{"formula": "Ga solute atom in the Σ9 (221)/[1-10] symmetric tilt GB of face-centred cubic Ag", "case": "substitutional at an Ag site 3.9 Å from the GB plane, one solute per 0.76 nm²", "xc": "r2SCAN meta-GGA", "remark": "this method missed its lab check", "ΔE_seg (bulk Ag substitutional reference, negative = exothermic segregation) [eV]": 0.06}